Q: What does HSE06 hybrid DFT give for the Sn 3d5/2 core level of SnGe3 (space group P-4m2)?
A: The core-level binding energy referenced to the Fermi level is 482.44 eV.

Q: What does r2SCAN meta-GGA give for the Mo 3d core level of rutile MoO2 (space group P42/mnm) (reference: molybdenum, in space group 229)?
A: The core-level binding energy referenced to the Fermi level is 229.08 eV, the core-level shift (CLS) is 1.18 eV and the relaxation contribution to the binding energy shift is 0.06 eV.

Task: estimate the HSE06 hybrid DFT result for Sn 3d5/2 in alpha-tin.
Answer: core-level binding energy referenced to the Fermi level 482.45 eV